First-principles data

Formula; System; Method; Remark; Energy of formation from the perovskites, 0.875 BaTiO3 + 0.125 PbTiO3 [meV per formula unit]
Ba-site-substituted BaTiO3 in the perovskite structure (1 Pb per 8 f.u.); stress-free; PBEsol; not checked against measurements; 7.1